Task: estimate the rev-vdW-DF2 result for the band of the Ge-Si stretch of SiH3 bonded to Ge (mixed with the motion of the slab's own bonds; one mode per cell) at the reacting site after the step SiH4(g) → SiH3* + H* (at neighbouring atoms of two dimers in one row (bare Si and bare Ge)) on clean, 2×1-reconstructed (001) face of silicon (2.4 nm² per periodic cell) (remark: the product may have lower forms).
Answer: harmonic frequency 337 1/cm